We ran r2SCAN+rVV10 shifted to the HSE06 gap on trigonal HgAlSeBr (P3m1, #156) and found that its calculated absorption edge offset above Eg is 0.50 eV, its photon energy hν at the 10 per micron onset of direct absorption is 2.85 eV, its α_direct at λ = 589 nm is 0.00 per μm and its theoretical maximum power conversion efficiency of a 0.5 μm thick solar cell from direct absorption is 6.2 %.